Calculations on InN:Se (P6₃mc) with [Se] = 4.5×10²⁰ cm⁻³ (1.39% of N sites) (periodic array of neutral dopants, at the undoped r2SCAN lattice, no spin-orbit coupling) with TASK on r2SCAN geometries (remark: not checked against measurements) yield a shift of the valence band edge on doping (aligned at the host's cores) of -0.019 eV, a spectral weight kept by the valence band edge of 99 %, a share of the valence band edge on Se of 0.4 %, a shift of the conduction band edge on doping (aligned at the host's cores) of -0.018 eV, a spectral weight kept by the conduction band edge of 99 % and a share of the conduction band edge on Se of 0.4 %.

Calculations on GaSb (F-43m) with S on 3.12% of the Sb sites (5.5×10²⁰ cm⁻³) (periodic array of neutral dopants, at the undoped r2SCAN+rVV10 lattice, no spin-orbit coupling) with TASK on r2SCAN geometries (remark: not checked against measurements) yield a shift of the valence band edge on doping (aligned at the host's cores) of -0.089 eV, a spectral weight kept by the valence band edge of 95 % and a share of the valence band edge on S of 1.0 %.

With HSE06 on r2SCAN geometries, we obtain for MgZnO$_{2}$ in space group Pmc2₁ doped to 1.3×10²¹ cm⁻³ with Zr on the Zn sublattice (6.25% of sites) (ordered alloy, periodic array of neutral dopants, at the undoped r2SCAN lattice, no spin-orbit coupling) (remark: not checked against measurements) a shift of the valence band edge on doping (aligned at the host's cores) of -0.073 eV, a spectral weight kept by the valence band edge of 83 % and a share of the valence band edge on Zr of 0.1 %.

With DFT-r2SCAN, we obtain for InAlP$_{2}$ (P-4m2) with 1.56% Si substitution for P (3.4×10²⁰ cm⁻³) (ordered alloy, periodic array of neutral dopants, at the undoped r2SCAN lattice, no spin-orbit coupling) (remark: not checked against measurements) a shift of the valence band edge on doping (aligned at the host's cores) of 0.037 eV, a spectral weight kept by the valence band edge of 78 %, a share of the valence band edge on Si of 4.5 %, a spin splitting of the valence band edge (minority minus majority) of -0.067 eV, a shift of the conduction band edge on doping (aligned at the host's cores) of 0.009 eV and a spectral weight kept by the conduction band edge of 100 %.

With DFT-r2SCAN, we obtain for the F-43m GaAs host with mercury incorporated at 3.12% of the gallium lattice positions (6.9×10²⁰ cm⁻³) (periodic array of neutral dopants, at the undoped r2SCAN lattice, no spin-orbit coupling) (remark: not checked against measurements) a shift of the valence band edge on doping (aligned at the host's cores) of 0.148 eV, a spectral weight kept by the valence band edge of 89 %, a share of the valence band edge on Hg of 4.7 %, a shift of the conduction band edge on doping (aligned at the host's cores) of 0.042 eV, a spectral weight kept by the conduction band edge of 97 % and a share of the conduction band edge on Hg of 0.5 %.

Calculations on GaSb (F-43m) with Ge on 3.12% of the Ga sites (5.5×10²⁰ cm⁻³) (periodic array of neutral dopants, at the undoped r2SCAN+rVV10 lattice, no spin-orbit coupling) with DFT-r2SCAN (remark: not checked against measurements) yield a shift of the valence band edge on doping (aligned at the host's cores) of -0.035 eV, a spectral weight kept by the valence band edge of 100 %, a share of the valence band edge on Ge of 0.6 %, a shift of the conduction band edge on doping (aligned at the host's cores) of -0.097 eV, a spectral weight kept by the conduction band edge of 97 % and a share of the conduction band edge on Ge of 5.3 %.

Calculations on cubic SrTiO$_{3}$ (Pm-3m) doped with Ge on 6.25% of the Ti sites (1.0×10²¹ cm⁻³) (periodic array of neutral dopants, at the undoped r2SCAN lattice, no spin-orbit coupling) with DFT-r2SCAN (remark: not checked against measurements) yield a shift of the valence band edge on doping (aligned at the host's cores) of 0.013 eV, a spectral weight kept by the valence band edge of 100 %, a share of the valence band edge on Ge of 0.0 %, a shift of the conduction band edge on doping (aligned at the host's cores) of 0.044 eV, a spectral weight kept by the conduction band edge of 82 % and a share of the conduction band edge on Ge of 0.0 %.

Calculations on ZnO (P63mc) with I on 1.39% of the O sites (5.9×10²⁰ cm⁻³) (periodic array of neutral dopants, at the undoped r2SCAN lattice, no spin-orbit coupling) with TASK on r2SCAN geometries (remark: not checked against measurements) yield a shift of the valence band edge on doping (aligned at the host's cores) of 0.008 eV, a spectral weight kept by the valence band edge of 95 %, a share of the valence band edge on I of 0.4 %, a shift of the conduction band edge on doping (aligned at the host's cores) of -0.014 eV, a spectral weight kept by the conduction band edge of 97 % and a share of the conduction band edge on I of 0.7 %.

Calculations on cubic SrTiO3 (Pm-3m) with Sb on 12.5% of the Ti sites (2.1×10²¹ cm⁻³) (periodic array of neutral dopants, at the undoped r2SCAN lattice, no spin-orbit coupling) with HSE06 on r2SCAN geometries (remark: not checked against measurements; forms that distort the whole host were lower) yield a shift of the valence band edge on doping (aligned at the host's cores) of -0.215 eV, a spectral weight kept by the valence band edge of 99 %, a share of the valence band edge on Sb of 0.0 %, a shift of the conduction band edge on doping (aligned at the host's cores) of 0.104 eV, a spectral weight kept by the conduction band edge of 69 % and a share of the conduction band edge on Sb of 0.1 %.

Calculations on Zn$_{2}$SnO$_{4}$ (P$_{4122}$) with W at 1.5×10²¹ cm⁻³ on 6.25% of Zn sites (periodic array of neutral dopants, site beside 6 O, at the undoped r2SCAN lattice, site symmetry 2, no spin-orbit coupling) with LAK on r2SCAN geometries (remark: not checked against measurements) yield a shift of the valence band edge on doping (aligned at the host's cores) of -0.090 eV, a spectral weight kept by the valence band edge of 85 %, a share of the valence band edge on W of 0.3 %, a spin splitting of the valence band edge (minority minus majority) of 0.020 eV, a shift of the conduction band edge on doping (aligned at the host's cores) of -0.067 eV and a spectral weight kept by the conduction band edge of 74 %.

With HSE06 on r2SCAN geometries, we obtain for F-43m AlP with [Te_P] = 1.5×10²¹ cm⁻³ (6.25% of P sites) (periodic array of neutral dopants, at the undoped r2SCAN lattice, no spin-orbit coupling) (remark: not checked against measurements) a shift of the valence band edge on doping (aligned at the host's cores) of -0.069 eV, a spectral weight kept by the valence band edge of 99 %, a share of the valence band edge on Te of 8.4 %, a shift of the conduction band edge on doping (aligned at the host's cores) of -0.152 eV, a spectral weight kept by the conduction band edge of 99 % and a share of the conduction band edge on Te of 4.1 %.

Calculations on GaAlAs2 (P-4m2) with Si on 3.12% of the Al sites (3.4×10²⁰ cm⁻³) (ordered alloy, periodic array of neutral dopants, at the undoped r2SCAN lattice, no spin-orbit coupling) with TASK on r2SCAN geometries (remark: not checked against measurements) yield a shift of the valence band edge on doping (aligned at the host's cores) of -0.015 eV, a spectral weight kept by the valence band edge of 99 %, a share of the valence band edge on Si of 0.1 %, a shift of the conduction band edge on doping (aligned at the host's cores) of -0.042 eV, a spectral weight kept by the conduction band edge of 97 % and a share of the conduction band edge on Si of 1.0 %.

Calculations on cubic ZnS (F-43m) with Br on 3.12% of the S sites (8.0×10²⁰ cm⁻³) (periodic array of neutral dopants, at the undoped r2SCAN lattice, no spin-orbit coupling) with HSE06 on r2SCAN geometries (remark: not checked against measurements) yield a shift of the valence band edge on doping (aligned at the host's cores) of -0.058 eV, a spectral weight kept by the valence band edge of 98 %, a share of the valence band edge on Br of 1.0 %, a shift of the conduction band edge on doping (aligned at the host's cores) of -0.144 eV, a spectral weight kept by the conduction band edge of 99 % and a share of the conduction band edge on Br of 1.2 %.

Calculations on F-43m 3C-SiC with Se impurities filling 3.12% of the C sites (N_Se = 1.5×10²¹ cm⁻³) (periodic array of neutral dopants, at the undoped r2SCAN lattice, no spin-orbit coupling) with TASK on r2SCAN geometries (remark: not checked against measurements) yield a shift of the valence band edge on doping (aligned at the host's cores) of -0.088 eV, a spectral weight kept by the valence band edge of 99 %, a share of the valence band edge on Se of 3.0 %, a shift of the conduction band edge on doping (aligned at the host's cores) of -0.249 eV, a spectral weight kept by the conduction band edge of 99 % and a share of the conduction band edge on Se of 2.8 %.

With DFT-r2SCAN, we obtain for Ia-3 In$_{2}$O$_{3}$ with 4.8×10²⁰ Cl atoms/cm³ occupying 1.04% of the O positions (periodic array of neutral dopants, at the undoped r2SCAN lattice, no spin-orbit coupling) (remark: not checked against measurements) a shift of the valence band edge on doping (aligned at the host's cores) of -0.016 eV, a spectral weight kept by the valence band edge of 98 %, a share of the valence band edge on Cl of 0.1 %, a shift of the conduction band edge on doping (aligned at the host's cores) of -0.010 eV, a spectral weight kept by the conduction band edge of 99 % and a share of the conduction band edge on Cl of 0.4 %.

Calculations on the F-43m InP host with scandium incorporated at 3.12% of the indium lattice positions (6.1×10²⁰ cm⁻³) (periodic array of neutral dopants, at the undoped r2SCAN+rVV10 lattice, no spin-orbit coupling) with HSE06 on r2SCAN geometries (remark: not checked against measurements) yield a shift of the valence band edge on doping (aligned at the host's cores) of -0.069 eV, a spectral weight kept by the valence band edge of 96 %, a share of the valence band edge on Sc of 2.2 %, a shift of the conduction band edge on doping (aligned at the host's cores) of 0.063 eV, a spectral weight kept by the conduction band edge of 96 % and a share of the conduction band edge on Sc of 0.2 %.